Within HSE06 on r2SCAN geometries, an O atom (bonded to 1 In and 2 Zn; 3.27 Å from the defect) at an O vacancy holding one H (charge +1; as H on metal; the missing O was bonded to 2 In and 1 Ga; nearest metals Ga at 1.9 Å, In at 2.4 Å, In at 2.9 Å, Zn at 3.3 Å and Zn at 4.0 Å) in low-density non-crystalline InGaZnO4 (mass density 4.75 g/cm³) (remark: such values missed their lab check; a learned potential made the glass) is found to have a ¹⁷O C_Q of 5.98 MHz.
Within HSE06 on r2SCAN geometries, an O atom (bonded to 4 In; 2.84 Å from the defect) at interstitial H (charge -1; as H on metal; nearest metals In at 1.8 Å, In at 2.0 Å, In at 3.1 Å, In at 3.4 Å and In at 3.4 Å) in In2O3 with an amorphous structure (remark: such values missed their lab check; a learned potential made the glass; usually not the lowest form at this charge; includes a lasting rearrangement of the glass) is found to have a ¹⁷O C_Q of -0.88 MHz.
An O atom (bonded to 1 Ga and 3 Zn; 2.49 Å from the defect) at interstitial H (charge -1; as a hydroxyl; nearest metals Ga at 2.3 Å, Zn at 2.3 Å, Zn at 2.4 Å, Zn at 2.6 Å and Zn at 2.7 Å) in amorphous Ga-Zn oxide (Ga:Zn = 1:2) was studied in DFT-r2SCAN (remark: such values missed their lab check; a learned potential made the glass; metals trap two of the electrons, and in HSE06 such forms are almost never as stable as charge +1; includes a lasting rearrangement of the glass), where its ¹⁷O C_Q equals -2.54 MHz and its quadrupolar asymmetry equals 0.50.
Within LAK on r2SCAN geometries, an O atom (neighbours In at 2.17 Å (which has 5 O), In at 2.18 Å (7 O), In at 2.23 Å (5 O), In at 2.32 Å (6 O); 2.79 Å from the defect) at an O vacancy holding one H (charge +1; as H on metal; the missing O was bonded to 3 In; nearest metals In at 2.1 Å, In at 2.2 Å, In at 2.3 Å, In at 3.5 Å and In at 3.8 Å) in amorphous mixed oxide of indium, gallium and zinc in the atomic proportions 10:1:1 (remark: such values missed their lab check; a learned potential made the glass) is found to have a ¹⁷O C_Q of -1.96 MHz and a quadrupolar asymmetry of 0.64.
Within HSE06 on r2SCAN geometries, an O atom (bonded to 4 In; 3.25 Å from the defect) at interstitial H (charge -1; as a hydroxyl; nearest metals Zn at 2.3 Å, Zn at 2.5 Å, In at 2.7 Å, In at 2.9 Å and In at 2.9 Å) in amorphous In-Zn oxide (In:Zn = 2:1) (remark: such values missed their lab check; a learned potential made the glass; it may ionize in a larger cell; metals trap two of the electrons, and in HSE06 such forms are almost never as stable as charge +1; includes a lasting rearrangement of the glass; the sign means little, as η is near 1) is found to have a ¹⁷O C_Q of 1.30 MHz.
Within DFT-r2SCAN, an O atom (bonded to 2 In and 2 Zn; 3.47 Å from the defect) at an O vacancy holding two H (charge 0; as two H on metals; the missing O was bonded to 3 In and 1 Ga; nearest metals Ga at 1.9 Å, In at 2.3 Å, In at 2.6 Å, In at 2.6 Å and Ga at 3.3 Å) in amorphous mixed oxide of indium, gallium and zinc in the atomic proportions 2:1:2 (remark: such values missed their lab check; a learned potential made the glass) is found to have a ¹⁷O C_Q of -2.31 MHz and a quadrupolar asymmetry of 0.63.
Within LAK on r2SCAN geometries, an O atom (bonded to 1 In, 1 Ga and 1 Zn; 3.32 Å from the defect) at interstitial H (charge -1; as H on metal; nearest metals Ga at 1.6 Å, Zn at 2.6 Å, Zn at 2.9 Å, Zn at 3.0 Å and Zn at 3.0 Å) in amorphous mixed oxide of indium, gallium and zinc in the atomic proportions 1:1:4 (remark: such values missed their lab check; a learned potential made the glass; usually not the lowest form at this charge) is found to have a ¹⁷O C_Q of 4.90 MHz.
An O atom (bonded to 2 In and 2 Zn; 3.51 Å from the defect) at interstitial H (charge -1; as a hydroxyl; nearest metals Ga at 2.4 Å, Ga at 2.5 Å, In at 2.6 Å, Zn at 3.0 Å and In at 3.1 Å) in amorphous mixed oxide of indium, gallium and zinc in the atomic proportions 5:1:3 was studied in LAK on r2SCAN geometries (remark: such values missed their lab check; a learned potential made the glass; it may ionize in a larger cell; metals trap two of the electrons, and in HSE06 such forms are almost never as stable as charge +1; includes a lasting rearrangement of the glass), where its ¹⁷O C_Q equals 3.60 MHz.